Calculated properties

[DFT (r2SCAN)] ZrC [Fm-3m], in tension along [111], other stresses relaxed (remark: past the first instability in r2SCAN): distance between the Zr-C neighbours that the load stretches most (at 17.5% tensile strain) = 2.465 Å, distance between the Zr-C neighbours that the load stretches most (at 20% tensile strain) = 2.484 Å, distance between the Zr-C neighbours that the load stretches most (at 22.5% tensile strain) = 2.502 Å, distance between the Zr-C neighbours that the load stretches most (at 25% tensile strain) = 2.522 Å, distance between the Zr-C neighbours that the load stretches most (at 27.5% tensile strain) = 2.541 Å, distance between the Zr-C neighbours that the load stretches most (at 30% tensile strain) = 2.561 Å